CoCu3 in Pmmm, no. 47
functional: PET-OMat-S (machine-learned potential)
lowest optical phonon frequency at Γ (imaginary shown as negative): 121.0 1/cm

ordered Sn0.2Si0.8C in P3m1, no. 156, (11-20)-plane biaxial strain: +1%
functional: MACE-MPA-0+D3(BJ) (machine-learned potential)
lowest optical phonon frequency at Γ (imaginary shown as negative): 93.59 1/cm

indium sulfide in R-3m, no. 166
functional: PET-OMat-S+D3(BJ) (machine-learned potential)
lowest optical phonon frequency at Γ (imaginary shown as negative): -81.34 1/cm

HfNbC2 in P4/mmm, no. 123
functional: PBEsol
lowest optical phonon frequency at Γ (imaginary shown as negative): 192.5 1/cm

Co4PtNi2Al in R-3m
functional: EAM (force field)
lowest optical phonon frequency at Γ (imaginary shown as negative): 100.1 1/cm

rock-salt yttrium monoselenide, (001)-plane biaxial strain: -1.2%
functional: PBEsol
lowest optical phonon frequency at Γ (imaginary shown as negative): 208.1 1/cm

TiRuO4 in P-421m
functional: SevenNet-0 (machine-learned potential)
lowest optical phonon frequency at Γ (imaginary shown as negative): 102.5 1/cm

HfVN2 in P-6m2, no. 187, (0001)-plane biaxial strain: +1.2%
functional: PET-OMat-S (machine-learned potential)
lowest optical phonon frequency at Γ (imaginary shown as negative): 158.0 1/cm